[r2SCAN] Ca3Pd13Sb2 (space group Cmmm, no. 65): formation energy = -0.6 eV/atom
[r2SCAN] CdCrO4 (space group Cmcm, no. 63): formation energy = -1.7 eV/atom